First-principles data

Within DFT-PBE, orthorhombic TaNbAsP(010) surface (Imm2) (3.4 Å thin film) is found to have a surface energy of 1.77 J m⁻².